Simulation summary

## monoclinic zirconia (P21/c, No. 14), F_i–Ge_Zr pair, charge 0, spin 1/2, about C1 symmetry, nucleus: Zr with 8 O at 2.05 to 2.38 Å, 2.23 Å from the atom with the most spin
DD-PBE0 on HSE06 geometries results
remark: a lower, rearranged state exists; the isotropic part lacks core polarization
axial ⁹¹Zr hyperfine coupling b (A∥ = a + 2b): 0.39 MHz